We ran PET-MAD-S 1.6 (machine-learned potential) on a neutral Se-on-Te antisite in In2TeSe [R-3m] (28-atom cell, from the pure elements) and found that its formation energy is -0.3 eV.